## ZrCl4 over Ir(111) partly covered by a (2×2) O adlayer of one-quarter monolayer in fcc threefold hollows, adsorbed as the whole molecule, 0.98 per square nanometre
rev-vdW-DF2 results
length of the shortest adsorbate-to-surface Zr-Ir bond: 2.83 Å